Task: estimate the r2SCAN result for CoSe3Y4 in P2/c, monoclinic.
Answer: shear modulus 43 GPa and Young modulus 106 GPa

Task: estimate the HSE06 result for O3Tl2Zr in Pnma, orthorhombic.
Answer: calculated electronic band gap 2.6 eV

Task: estimate the r²SCAN+rVV10 result for silver(111) on top of germanium monosulfide (100).
Answer: shortest interfacial contact distance 2.66 Å and interfacial dipole shift 0.348 eV

Task: estimate the r²SCAN+rVV10 with HSE06 band edges result for monolayer titanium trisulfide contacted by antimony(01-12) (remark: this method failed a lab check: a barrier's change between two contacts, against spectra).
Answer: electron Schottky barrier 0.288 eV and hole Schottky barrier 0.827 eV

Q: What does r²SCAN+rVV10 with HSE06 band edges give for RbAgO(101) grown on beryllium selenide (110), lattice match 2?
A: The barrier height for holes going from the film to the substrate is 0.937 eV and the barrier height for electrons going from the substrate to the film is 0.482 eV.

Task: estimate the r²SCAN+rVV10 result for rhenium(10-10) on top of erbium oxyselenide (01-11), lattice match 3 (remark: this method failed a lab check: work of separation).
Answer: work of interfacial separation 1.51 J m⁻²

Q: What does r²SCAN+rVV10 give for indium(101) on top of LaPd3(111), lattice match 4?
A: The work of interfacial separation is 2.16 J m⁻², the shortest interfacial contact distance is 2.65 Å and the interfacial contact potential is 0.299 eV.

Task: estimate the r²SCAN+rVV10 result for F-43m TiCoSb(100) on Im-3 IrAs3(100), fit 2.
Answer: work of interfacial separation 2.21 J m⁻², shortest interfacial contact distance 2.37 Å and interfacial dipole shift -1.26 eV

Q: What does r²SCAN+rVV10 with HSE06 band edges give for P21/c MoO2(010) on P63/mmc LiO(0001) (remark: this method failed a lab check: a barrier's change between two metals on one substrate)?
A: The electron Schottky barrier is 3.26 eV and the hole Schottky barrier is 1.10 eV.

Task: estimate the r²SCAN+rVV10 result for zirconium dihydride (101) on top of silver aluminum telluride (110) (remark: this method failed a lab check: work of separation).
Answer: work of interfacial separation 0.991 J m⁻²

Task: estimate the r2SCAN result for amorphous alumina covered by lead (remark: a learned potential made the glass; this method failed a lab check: effective work function on HfO₂).
Answer: EWF 4.16 eV

Task: estimate the r²SCAN+rVV10 result for hexagonal zinc sulfide (0001)A [4H polytype] on top of gallium phosphide (111)B.
Answer: work of interfacial separation 2.47 J m⁻², shortest interfacial contact distance 2.34 Å and interfacial dipole shift -0.277 eV

Q: What does r²SCAN+rVV10 with HSE06 band edges give for tetragonal lead titanate (100) grown on Hg2GeSe4(001)?
A: The barrier height for holes going from the film to the substrate is -0.111 eV and the barrier height for electrons going from the substrate to the film is 1.63 eV.

Q: What does r2SCAN give for Pb in Cu at 850 K?
A: The segregation free energy at grain boundaries (ΔF_seg) is -0.839 eV, the lowest site segregation energy ΔE_seg is -1.33 eV and the solute relaxation volume is 14.3 Å^3.

Q: What does r²SCAN+rVV10 give for tin(110) on top of barium fluoride (110) (remark: this method failed a lab check: work of separation)?
A: The work of interfacial separation is 0.244 J m⁻².

Q: What does r²SCAN+rVV10 give for P63/mmc V2AlC(10-10) on C2/m CuAl(11-2)?
A: The work of interfacial separation is 2.65 J m⁻², the shortest interfacial contact distance is 2.06 Å and the interfacial contact potential is 0.125 eV.